First-principles data

| compound | space group | method | theoretical band gap [eV] |
|---|---|---|---|
| Ge3C | P3m1 | optB88-vdW | 0.00 |
| SrMoF6 | P312, #149 | HISS | 3.49 |
| YZrAl4 | F-43m, #216 | DFT (r2SCAN) | 0.00 |
| SnTi2O | Cmmm, #65 | hybrid DFT (HSE06) | 0.00 |
| LaFCl2 | P63/mmc, #194 | r²SCAN+D3(BJ) | 4.67 |
| MgCdS2 | R3m, #160 | MS2 | 2.31 |
| Na2MnSnCl6 | R3, #146 | DFT (PBEsol) | 1.61 |
| ReVS3Se | P3m1 | HSEsol | 0.00 |